Compound, Symmetry, Theory, Remark, Excess enthalpy over a mechanical mixture of Fm-3m PtSi2 and Fm-3m PtGe2 [meV per atom]
Pt4Si3Ge5, P-43m, DFT-PBEsol, doubtful, 24.96